Computed values

formula	space group	case	theory	remark	result
Ag2PbGeTe4	Ama2, orthorhombic	biaxially strained by -2.4% in the (001) plane, cell otherwise fixed	r²SCAN	-	mean nearest-neighbour distance 2.696 Å; minimum first-shell coordination distance d_min of Pb 3.169 Å; longest center-to-vertex distance in the Pb coordination polyhedron 3.884 Å
ordered Mg0.5Zn0.5O	P-4m2, tetragonal	+4.5% shear, axes [100] and [001]	GGA-PBE	-	mean nearest-neighbour distance 1.986 Å; minimum first-shell coordination distance d_min of Mg 1.976 Å; longest center-to-vertex distance in the Mg coordination polyhedron 1.995 Å
MgCdSSe	P3m1, trigonal	+3.6% strain along [11-20], no Poisson relaxation	GGA-PBEsol	-	mean nearest-neighbour distance 2.521 Å; minimum first-shell coordination distance d_min of S 2.468 Å; longest center-to-vertex distance in the S coordination polyhedron 2.580 Å
Mo3CrN4	P2/m	+3% biaxial strain in the (001) plane, other dimensions held	GGA-PBEsol	doubtful	mean nearest-neighbour distance 2.136 Å; minimum first-shell coordination distance d_min of Mo 2.142 Å; longest center-to-vertex distance in the Mo coordination polyhedron 2.218 Å
EuGe2-type barium silicide	-	biaxially strained by -4.5% in the (0001) plane, cell otherwise fixed	GGA-PBE	-	mean nearest-neighbour distance 2.642 Å; minimum first-shell coordination distance d_min of Si 2.347 Å; longest center-to-vertex distance in the Si coordination polyhedron 2.347 Å
RuPdSi2	P21, monoclinic	constrained to the CoPdSi2 lattice	GGA-PBEsol	-	mean nearest-neighbour distance 2.405 Å; Ru-site bond length averaged over the 13 nearest neighbours 2.637 Å
NbWS4	-	sheet, on the lattice of NbWSe4	GGA-PBEsol	-	mean nearest-neighbour distance 2.432 Å; out-of-plane distance between the outermost atoms 3.045 Å; S-site bond length averaged over the 3 nearest neighbours 2.453 Å
InGa3TeSe3	P3m1, trigonal	biaxially strained by +3% in the (0001) plane, cell otherwise fixed	PBE+D3(BJ)	-	mean nearest-neighbour distance 2.575 Å; minimum first-shell coordination distance d_min of Te 2.793 Å; longest center-to-vertex distance in the Te coordination polyhedron 2.793 Å
ordered Ge1.5Si1.5N4	R-3m, rhombohedral	constrained to the Hf3Si3N8 lattice	GGA-PBE	-	mean nearest-neighbour distance 1.960 Å; Ge-site bond length averaged over the 6 nearest neighbours 2.095 Å
Pb2ZrNbO6	P4/mmm	+2% biaxial strain in the (001) plane, other dimensions held	r²SCAN	-	mean nearest-neighbour distance 2.226 Å; minimum first-shell coordination distance d_min of O 2.044 Å; longest center-to-vertex distance in the O coordination polyhedron 2.149 Å
Pd3Nb2Se8	Pbam, orthorhombic	biaxially strained by +2% in the (001) plane, cell otherwise fixed	r²SCAN	-	mean nearest-neighbour distance 2.482 Å; minimum first-shell coordination distance d_min of Se 2.453 Å; longest center-to-vertex distance in the Se coordination polyhedron 2.694 Å
1T'-TaTe2	C2/m	+2.4% biaxial strain in the (001) plane, other dimensions held	PBE+D3(BJ)	-	mean nearest-neighbour distance 2.752 Å; minimum first-shell coordination distance d_min of Te 2.677 Å; longest center-to-vertex distance in the Te coordination polyhedron 2.906 Å